bare, unpassivated amorphous Al2O3, surface O atom (bonded to 3 Al; 3.2 Å below the adsorbate-free surface's top heavy atom) beside reacted HF (split into F (on Al) and H (on O)), surface coverage 0.90 nm⁻² | r2SCAN on r2SCAN+rVV10 geometries (remark: one small patch, and a learned potential made the glass; other products may be lower) | ground-state q_Bader(O) -1.68 e | Bader charge of O with the core hole (hole charge included) -0.97 e